DFT results

compound, symmetry, case, functional, remark, result
TiIn3, No. 139, "(100) face, 8.3 Å thin film", r2SCAN+SOC, -, density of states within about 0.2 eV of the Fermi energy 0.952 states/eV per atom
LiAgCdGeSe3Te, No. 1, -, HSEsol, doubtful: it includes the strain energy of another functional's geometry, mixing enthalpy with respect to Cm Li2CdGeSe3Te and Cm Ag2CdGeSe3Te -4.239 meV per atom
Rh2AgGa2, No. 127, -, r2SCAN meta-GGA, -, density of states within about 0.4 eV of the Fermi energy 0.366 states/eV per atom
Zr3SnTe8, No. 186, "Ar_i[0] center, 24-atom host supercell", r2SCAN meta-GGA, -, maximum displacement of a host atom from its unrelaxed position 0.482 Å
TiF, R-3m, "sheet, 4 layers", rVV10, -, density of states within about 0.2 eV of the Fermi energy 0.366 states/eV per atom
V2CuGa, No. 11, -, r2SCAN+D3(BJ), -, average volume per atom 13 Å^3/atom
ordered GaP0.2As0.8, No. 44, "(100) face, 7.9 Å thin film", DFT (PBEsol), -, ionization potential (IP) 5.0 eV
L10 CoNi, -, "(110) face, 8.6 Å thin film", DFT (PBEsol), -, density of states within about 0.2 eV of the Fermi energy 1.320 states/eV per atom; near-E_F spin polarization -76.20 %; largest single-site spin moment (m_max) 1.945 μB
HfTi2Rh4In, No. 12, -, r2SCAN meta-GGA, -, density 10.52 g/cm3; mean NN distance 2.692 Å; average nearest-neighbor distance around Hf (CN = 8) 2.714 Å; average nearest-neighbor distance around Ti (CN = 8) 2.752 Å
HfTaC2, P4/nmm, "(110) surface, 9.0 Å film", r2SCAN+SOC, doubtful: it includes the strain energy of another functional's geometry, surface energy 1.6 J/m^2
Fe2O3, No. 167, "W_Fe center, 1 out of 16", DFT (PBEsol), -, density of states within about 0.4 eV of the Fermi energy 0.760 states/eV per atom; near-E_F spin polarization -36.08 %; total magnetization of the cell 32.51 μB; largest single-site spin moment (m_max) 3.201 μB
RhCu4Zn5, No. 123, "(101) face, 11.6 Å thin film", HSE06 hybrid DFT, doubtful: it includes the strain energy of another functional's geometry, surface energy 1.6 J/m^2
SrO2, -, "film, in (100) orientation,, ca. 10 Å thick", rMS-RPBEl, -, calculated band gap E_g 2.8 eV
ordered IrI0.5Br2.5, No. 1, -, rev-vdW-DF2, -, conduction-band effective mass 0.98 mₑ
MgAl2O4, No. 141, "Se_Al center, 1 out of 8", TASK, -, total magnetization of the cell 0.995 μB; largest single-site spin moment (m_max) 0.468 μB
Ca2MgPt4Si3, No. 115, "In_Si center (4-fold site), 1 out of 12", r2SCAN meta-GGA, -, a-axis length 4.189 Å; c lattice constant 10.40 Å; mean dopant–neighbour distance over the 4 closest atoms 2.819 Å; relative change in volume per atom 1.577 %
BaCaAl4O8, No. 6, -, WC, -, calculated band gap E_g 4.3 eV
Zr2PdBi3, No. 115, -, DFT (PBEsol), -, density of states within about 0.4 eV of the Fermi energy 0.601 states/eV per atom
cubic CaSiO3 perovskite, No. 221, "Fe_Ca center, 1 out of 8", PBEsol+DMFT, -, largest paramagnetic-state d-shell local moment at long times 3.926 μB; max. d-shell μ_inst 3.935 μB
MoGeSi, No. 129, "(100) face, 8.5 Å thin film", r2SCAN+SOC, -, density of states within about 0.2 eV of the Fermi energy 0.460 states/eV per atom
Hf4NbC2N3, No. 8, -, r2SCAN meta-GGA, -, average volume per atom 12 Å^3/atom
CaF2, No. 225, "Pb_Ca center, 1 out of 16", r2SCAN meta-GGA, -, energy of substitution 5.3 eV
MoRh2, No. 11, -, r2SCAN meta-GGA, -, average volume per atom 14 Å^3/atom
Ru2Al3, I4/mmm, "Au substituting for Al (next to 6 Al and 8 Ru), 1 in 15", SevenNet-0 (machine-learned potential), -, energy of substitution 2.2 eV